InAlP2 (P-4m2), W on Al's site; r2SCAN meta-GGA (remark: this charge state isn't settled); shortest W–P separation, defect charge 0: 2.36 angstrom; off-center distance of the W dopant, charge state 0: 0.00 angstrom